Calculated properties

* tetragonal Pt₂GeSi (space group P4/mmm): GGA-PBEsol formation energy -0.2 eV per atom
* orthorhombic AlBNAs (space group Pmm2): PET-OMat-S (machine-learned potential) formation energy -0.2 eV per atom
* tetragonal GaScN₂ (space group P4/mmm): LDA (remark: doubtful: it includes the strain energy of another functional's geometry) formation energy -1.3 eV per atom
* tetragonal LiAgMnF₄ (space group P4₁22): PBE+U formation energy -2.5 eV per atom
* monoclinic LaNbO₄ (space group P2/c): GGA-PBE formation energy -3.2 eV per atom
* β-brass (CuZn) (space group Pm3̄m): GGA-PBE formation energy -0.1 eV per atom [experimental value: formation enthalpy = -24.1 kJ/mol (ordered)]
* trigonal Au₂CuIn₃Sn₆ (space group P3m1): PET-OMat-S (machine-learned potential) formation energy 0.0 eV per atom
* rhombohedral In₃Ga₄As₃Sb₄ (space group R3m): LDA (remark: doubtful: it includes the strain energy of another functional's geometry) formation energy -0.1 eV per atom
* cubic BiI (space group F4̄3m): r2SCAN+D3(BJ) (remark: doubtful: it includes the strain energy of another functional's geometry) formation energy 0.5 eV per atom [experimental value: BiI (C2/m): formation enthalpy = -13.33 kcal/mol (298 K)]
* orthorhombic YBi₂ (space group Cmce): SevenNet-0 (machine-learned potential) formation energy -0.6 eV per atom
* Bi5SbSe2Te7 (space group P3m1): r2SCAN+rVV10 formation energy -0.3 eV per atom
* LaAgOTe (space group P3m1): r2SCAN+D3(BJ)-ATM formation energy -1.7 eV per atom
* hexagonal NaTlIn₂C₂ (space group P6̄m2): PET-MAD-S 1.6 (machine-learned potential) formation energy 0.8 eV per atom
* rhombohedral Pb₃ZnTe₄ (space group R3̄m): GGA-PBE formation energy -0.3 eV per atom
* monoclinic SnSiS₄ (space group P2): MACE-MPA-0 (machine-learned potential) formation energy -0.4 eV per atom
* trigonal BeH₂ (space group P3₁21): GGA-PBEsol formation energy -0.1 eV per atom [experimental value: BeH2 (phase not stated): formation enthalpy = -4.6 kcal/mol (298.15 K)]
* cubic Ru₂AsSi (space group Fm3̄m): r²SCAN formation energy -0.2 eV per atom
* orthorhombic WTiO₄ (space group Cmmm): r²SCAN (remark: doubtful: it includes the strain energy of another functional's geometry) formation energy -2.6 eV per atom
* trigonal GeZrCSn (space group P3m1): LDA (remark: doubtful: it includes the strain energy of another functional's geometry) formation energy 0.4 eV per atom
* WReS₃Se, 2D slab: PET-OMat-S (machine-learned potential) formation energy -0.5 eV per atom
* rhombohedral BiRuO₃ (space group R3c): AM05 (remark: doubtful: it includes the strain energy of another functional's geometry) formation energy -0.9 eV per atom
* tetragonal HfZrTi₂O₈ (space group I4̄m2): SevenNet-0 (machine-learned potential) formation energy -3.2 eV per atom
* tetragonal MgSnS₂ (space group P4/nmm): LDA (remark: doubtful: it includes the strain energy of another functional's geometry) formation energy -0.8 eV per atom
* NaPt2S3 (space group R-3m): r²SCAN (remark: doubtful: it includes the strain energy of another functional's geometry) formation energy -0.7 eV per atom